Simulation summary

When a neutral V_Ge center in Na₆CdGe₂ (space group C2/m, #12) (calculated in a cell of 36 atoms) is calculated with r2SCAN meta-GGA, the electronic density of states near the Fermi level (within about 0.4 eV) is 0.236 states/eV per atom.
When Ti₈N₃O₂ (space group C2/m, #12) is calculated with DFT (PBEsol), the heat of formation is -1.82 eV per atom.
When a neutral H interstitial in La3MnGaS7 (space group P63) (24-atom cell) is calculated with DFT (PBEsol) (remark: not the ground state), the total spin moment ms of the cell is 9 μ_B and the highest spin magnetic moment among all atomic sites is 3.895 μ_B.
We ran DFT-LDA on Li₂InSbSe₄(100) (space group I-4m2, #119) (slab thickness = 8.4 Å) and found that its calculated band-gap energy is 0.25 eV.
We ran HSE06 hybrid DFT on Sb substituting for Nb in NbAu2 (space group P6/mmm) (11.1% Sb) and found that its electronic density of states near the Fermi level (within about 0.4 eV) is 0.380 states/eV per atom.
We ran optB88-vdW on As substituting for Sn (site 2 of 4) in Au5GaSn4 (space group P1) (1 in 12) and found that its electronic density of states near the Fermi level (within about 0.4 eV) is 0.403 states/eV per atom.
When HfRhAs(10-10) (space group P-62m, #189) (slab thickness = 5.7 Å) is calculated with r2SCAN meta-GGA, the surface energy σ is 1.93 J/m2.
When BaPdGa₆ (space group P4/mmm, #123) is calculated with HSE06 hybrid DFT, the electronic density of states near the Fermi level (within about 0.4 eV) is 0.259 states/eV per atom.
We ran HSE06+D3 on an ultrathin sheet of In₃SeF₇ (space group P3m1, #156) (1 monolayer) and found that its calculated direct gap Eg,dir is 4.332 eV.
We ran SOGGA on a Si_Ga center (14-fold site) in ScCoGa₃ (space group Pm-3m, #221) (1/18 substitution) and found that its electronic density of states near the Fermi level (within about 0.4 eV) is 0.454 states/eV per atom.
We ran HISS on Mg₃Ga(11-20) (space group P-6m2, #187) (slab thickness = 9.5 Å) and found that its calculated band-gap energy is 0.00 eV.
When an ultrathin sheet of HgVO₃ (space group P-1, #2) (1 monolayer) is calculated with EV93, the directional harmonic mean hole mass ⟨1/mh*⟩⁻¹ is 2.589 mₑ.